Computed values

initial complex formed between RuCl₂(CO)₂ and SiH₂Cl₂ in the gas phase before the oxidative-addition step that yields RuH(SiHCl₂)Cl₂(CO)₂, singlet by PBE0-D3(BJ)//ωB97X-D3(BJ) (remark: not checked against measurements) → H(298 K) − ΣH(free reactants, 298 K) -61.2 kJ/mol
pre-reaction complex of the gas-phase protolysis Ta(OH)₂Cl₃ + H₂O → Ta(OH)₃Cl₂ + HCl, singlet by ωB97M-V//ωB97X-D3(BJ) (remark: not checked against measurements) → H(298 K) − ΣH(free reactants, 298 K) -77.1 kJ/mol
pre-reactive complex of the gas-phase protonolysis reaction Ti(CH₃CH(CH₃)O)4 + N₂H₄ -> Ti(CH₃CH(CH₃)O)3(NH₂NH) + CH₃CH(CH₃)OH, singlet by PBE0-D3(BJ)//ωB97X-D3(BJ) (remark: not checked against measurements) → H(298 K) − ΣH(free reactants, 298 K) -52.5 kJ/mol
product complex of the gas-phase abstraction Pt(CH3)3Cp + O → Pt(CH2)(CH3)2Cp + OH, triplet by r2SCAN-D4//ωB97X-D3(BJ) (remark: not checked against measurements) → H(298 K) − ΣH(free reactants, 298 K) -72.1 kJ/mol